DFT results

## BaFe2O4 (space group Ama2), transition: Néel
r2SCAN+U+rVV10 fit to orders, Monte Carlo results
T_N from exchange constants fitted to spin-configuration energies: 809 K
measured: BaFe2O4 (orthorhombic, Cmc21): Néel temperature 880 K

## orthorhombic PbHfS<sub>3</sub> (space group Pnma)
r2SCAN+rVV10 results
formation energy from the elements: -1.37 eV/atom

## Hg3TaSe2F6 (space group P-3m1)
r2SCAN+rVV10 results
calculated band gap E<sub>g</sub>: 0.00 eV

## Na2FeS2 (space group Ibam)
DFT (r2SCAN) results
mean atomic volume: 20.3 A^3/atom

## trigonal CaSi<sub>2</sub>P<sub>2</sub>F<sub>2</sub> (space group P3m1)
r2SCAN+rVV10 results
ρ<sub>calc</sub>: 2.61 g/cm3
energy relative to the most stable decomposition products: 80 meV per atom
cohesive energy: 4.82 eV/atom

## cubic NbV<sub>2</sub>(110) (space group Fd-3m)
DFT (r2SCAN) results
surface formation energy: 2.74 J/m²

## monoclinic La<sub>2</sub>BiI<sub>5</sub> (space group C2/m)
r2SCAN+D4 results
ρ<sub>calc</sub>: 5.80 g/cm3
energy relative to the most stable decomposition products: 28 meV per atom

## Ti2AgCd (space group P4/mmm)
optB86b-vdW results
ρ<sub>calc</sub>: 7.56 g/cm3
energy relative to the most stable decomposition products: 120 meV per atom
total DOS at the Fermi energy: 1.30 per eV per atom

## orthorhombic Pd<sub>2</sub>Au<sub>7</sub>P (space group Amm2), no spin
DFT (r2SCAN) results
mean atomic volume: 16.9 A^3/atom

## alpha-quartz SiO2 (space group P3221)
diffusion Monte Carlo on cohesion (with LDA's fixed nodes) results
E<sub>coh</sub> (DMC): 6.54 eV/atom
measured: cohesive energy 1851 kJ/mol (quartz, 0 K)

## triclinic Li<sub>6</sub>Zn<sub>5</sub>O<sub>8</sub> (space group P1)
DFT (r2SCAN) results
formation energy from the elements: -1.76 eV/atom

## trigonal NaCoMoCl<sub>6</sub> (space group P312)
r2SCAN+U results
magnetization M: 0.00 μB/atom

## hexagonal GdIr<sub>6</sub>B<sub>3</sub> (space group P-6)
DFT (r2SCAN) results
formation energy from the elements: -0.43 eV/atom

## La2ZnNiO5 (space group Ima2), element: Ni
PBEsol+U+V results
average linear-response Hubbard U: 8.06 eV
metal–ligand Hubbard ⟨V⟩ (LR): 0.75 eV
PBEsol+U+V d-orbital weight at the VBM: 15 %

## rhombohedral Ra<sub>2</sub>AcSbO<sub>6</sub> (space group R-3)
hybrid DFT (HSE06) results
magnetization M: 0.00 μB/atom

## CaIrO3-type aluminum(III) oxide (space group Cmcm)
DFT (r2SCAN) results
formation energy from the elements: -3.02 eV/atom
measured: Al2O3 (rhombohedral, R-3c): formation enthalpy -1675.7 kJ/mol (298 K)